When a Ga atom (with a share of the trapped electrons; neighbours O at 1.90, 1.91 and 1.92 Å; nearest metal In at 2.68 Å; 2.62 Å from the defect) at an O vacancy holding one H (charge -1; as H on metal; the missing O was bonded to 3 Ga; nearest metals Ga at 2.0 Å, Ga at 2.0 Å, Ga at 2.6 Å, In at 3.2 Å and Ga at 3.3 Å) in amorphous indium gallium oxide with an atomic In:Ga ratio of 1:2 is calculated with DFT-r2SCAN (remark: such values missed their lab check; a learned potential made the glass; metals trap two of the electrons, and in HSE06 such forms are almost never as stable as charge +1), the quadrupole coupling C_Q of ⁷¹Ga is -11.8 MHz and the field-gradient asymmetry η is 0.37.

When a Ga atom (neighbours O at 1.90, 1.90, 1.90 and 2.14 Å; H at 1.68 Å; nearest metal Zn at 2.85 Å; 1.68 Å from the defect) at interstitial H (charge -1; as H on metal; nearest metals Ga at 1.7 Å, Zn at 1.9 Å, Zn at 2.6 Å, Ga at 3.1 Å and Ga at 3.3 Å) in non-crystalline In–Ga–Zn oxide with [In]:[Ga]:[Zn] = 1:4:1 is calculated with LAK on r²SCAN geometries (remark: such values missed their lab check; a learned potential made the glass; usually not the lowest form at this charge), the quadrupole coupling C_Q of ⁷¹Ga is 18.2 MHz and the field-gradient asymmetry η is 0.81.

When a Ga atom (with a share of the trapped electrons; neighbours O at 1.90, 1.95 and 2.04 Å; nearest metal In at 2.66 Å; 2.61 Å from the defect) at interstitial H (charge -1; as a hydroxyl; nearest metals Ga at 2.4 Å, Ga at 2.6 Å, Ga at 2.7 Å, Ga at 2.7 Å and Ga at 2.8 Å) in amorphous indium gallium oxide with an atomic In:Ga ratio of 1:5 is calculated with DFT-r2SCAN (remark: such values missed their lab check; a learned potential made the glass; metals trap two of the electrons, and in HSE06 such forms are almost never as stable as charge +1), the quadrupole coupling C_Q of ⁷¹Ga is -35.5 MHz and the field-gradient asymmetry η is 0.35.

When a Ga atom (bonded to 4 O; 3.60 Å from the defect) at an O vacancy holding one H (charge +1; as H on metal; the missing O was bonded to 2 Ga and 1 Zn; nearest metals Ga at 1.7 Å, Zn at 2.0 Å, Ga at 2.9 Å, Zn at 3.1 Å and Ga at 3.4 Å) in amorphous Ga-Zn oxide (Ga:Zn = 1:5) is calculated with HSE06 on r²SCAN geometries (remark: such values missed their lab check; a learned potential made the glass), the quadrupole coupling C_Q of ⁷¹Ga is -11.1 MHz.

When a Ga atom (bonded to 4 O; 2.95 Å from the defect) at an O vacancy holding two H (charge +2; as one H on metal and a hydroxyl; the missing O was bonded to 2 Ga and 1 Zn; nearest metals Zn at 1.7 Å, Ga at 1.8 Å, Ga at 3.1 Å, Ga at 3.3 Å and Ga at 3.3 Å) in amorphous Ga-Zn oxide (Ga:Zn = 2:1) is calculated with HSE06 on r²SCAN geometries (remark: such values missed their lab check; a learned potential made the glass; includes a lasting rearrangement of the glass), the quadrupole coupling C_Q of ⁷¹Ga is -19.3 MHz.

We ran DFT-r2SCAN on a Ga atom (bonded to 4 O; 3.94 Å from the defect) at an O vacancy (charge +2; the missing O was bonded to 3 Ga; nearest metals Ga at 1.9 Å, Ga at 2.2 Å, Ga at 2.3 Å, Ga at 3.0 Å and Ga at 3.5 Å) in amorphous gallium zinc oxide with an atomic Ga:Zn ratio of 5:1 (remark: such values missed their lab check; a learned potential made the glass; the sign means little, as η is near 1) and found that its quadrupole coupling C_Q of ⁷¹Ga is 16.6 MHz and its field-gradient asymmetry η is 0.99.

We ran DFT-r2SCAN on a Ga atom (bonded to 4 O at 1.80 to 1.90 Å) (the higher in coupling of 2 such) in non-crystalline Ga2O3 (quenched sample no. 8, free of defects) (remark: such values missed their lab check; a learned potential made the glass) and found that its quadrupole coupling C_Q of ⁷¹Ga is 19.3 MHz and its field-gradient asymmetry η is 0.80.

When a Ga atom (bonded to 5 O; 3.85 Å from the defect) at an O vacancy holding one H (charge -1; as H on metal; the missing O was bonded to 1 In, 1 Ga and 1 Zn; nearest metals In at 1.8 Å, Zn at 2.1 Å, Ga at 2.3 Å, In at 3.2 Å and In at 3.3 Å) in non-crystalline In–Ga–Zn oxide with [In]:[Ga]:[Zn] = 2:3:1 is calculated with LAK on r²SCAN geometries (remark: such values missed their lab check; a learned potential made the glass; it may ionize in a larger cell; metals trap two of the electrons, and in HSE06 such forms are almost never as stable as charge +1; includes a lasting rearrangement of the glass), the quadrupole coupling C_Q of ⁷¹Ga is -12.4 MHz.

When a Ga atom (bonded to 5 O at 1.90 to 2.10 Å) in amorphous In-Ga oxide (In:Ga = 2:1) (defect-free, quenched sample 5) is calculated with HSE06 on r²SCAN geometries (remark: such values missed their lab check; a learned potential made the glass), the quadrupole coupling C_Q of ⁷¹Ga is 11.1 MHz.

When a Ga atom (bonded to 4 O; 3.40 Å from the defect) at interstitial H (charge +1; as a hydroxyl; nearest metals Ga at 2.5 Å, Zn at 2.5 Å, Zn at 2.6 Å, In at 2.8 Å and Ga at 3.0 Å) in amorphous In-Ga-Zn oxide (In:Ga:Zn = 1:2:1) is calculated with LAK on r²SCAN geometries (remark: such values missed their lab check; a learned potential made the glass), the quadrupole coupling C_Q of ⁷¹Ga is 14.7 MHz.

We ran LAK on r²SCAN geometries on a Ga atom (neighbours O at 1.82, 1.85 and 1.85 Å; H at 1.67 Å; nearest metal Ga at 2.98 Å; 1.67 Å from the defect) at an O vacancy holding one H (charge +1; as H on metal; the missing O was bonded to 3 Ga; nearest metals Ga at 1.8 Å, Ga at 1.8 Å, Ga at 3.3 Å, Ga at 3.4 Å and Ga at 3.4 Å) in non-crystalline In–Ga–Zn oxide with [In]:[Ga]:[Zn] = 1:3:2 (remark: such values missed their lab check; a learned potential made the glass) and found that its quadrupole coupling C_Q of ⁷¹Ga is -13.5 MHz and its field-gradient asymmetry η is 0.57.

When a Ga atom (bonded to 4 O at 1.78 to 1.93 Å) in amorphous indium gallium oxide with an atomic In:Ga ratio of 3:1 (quenched sample no. 6, free of defects) is calculated with HSE06 on r²SCAN geometries (remark: such values missed their lab check; a learned potential made the glass; the sign means little, as η is near 1), the quadrupole coupling C_Q of ⁷¹Ga is 21.5 MHz.

When a Ga atom (with a share of the trapped electrons; neighbours O at 1.87, 1.87 and 1.94 Å; nearest metal Zn at 2.53 Å; 1.7 Å from the defect) at an O vacancy holding one H (charge -1; as H on metal; the missing O was bonded to 1 Ga and 3 Zn; nearest metals Zn at 1.5 Å, Ga at 1.7 Å, Zn at 2.0 Å, Zn at 2.3 Å and Ga at 3.5 Å) in non-crystalline In–Ga–Zn oxide with [In]:[Ga]:[Zn] = 1:3:6 is calculated with HSE06 on r²SCAN geometries (remark: such values missed their lab check; a learned potential made the glass; metals trap two of the electrons, and in HSE06 such forms are almost never as stable as charge +1), the quadrupole coupling C_Q of ⁷¹Ga is 15.7 MHz and the field-gradient asymmetry η is 0.39.

We ran DFT-r2SCAN on a Ga atom (bonded to 4 O at 1.80 to 1.94 Å) in amorphous gallium zinc oxide with an atomic Ga:Zn ratio of 1:1 (quenched sample no. 6, free of defects) (remark: such values missed their lab check; a learned potential made the glass) and found that its quadrupole coupling C_Q of ⁷¹Ga is 27.1 MHz and its field-gradient asymmetry η is 0.65.

When a Ga atom (bonded to 5 O at 1.87 to 2.21 Å) in non-crystalline In–Ga–Zn oxide with [In]:[Ga]:[Zn] = 3:2:1 (quenched sample no. 4, free of defects) is calculated with DFT-r2SCAN (remark: such values missed their lab check; a learned potential made the glass), the quadrupole coupling C_Q of ⁷¹Ga is 17.2 MHz and the field-gradient asymmetry η is 0.77.

When a Ga atom (bonded to 4 O; 3.12 Å from the defect) at an O vacancy (charge +2; the missing O was bonded to 1 Ga and 3 Zn; nearest metals Zn at 2.1 Å, Zn at 2.3 Å, Zn at 2.5 Å, Ga at 3.1 Å and Zn at 3.3 Å) in amorphous gallium zinc oxide with an atomic Ga:Zn ratio of 1:2 is calculated with LAK on r²SCAN geometries (remark: such values missed their lab check; a learned potential made the glass; includes a lasting rearrangement of the glass), the quadrupole coupling C_Q of ⁷¹Ga is 36.9 MHz.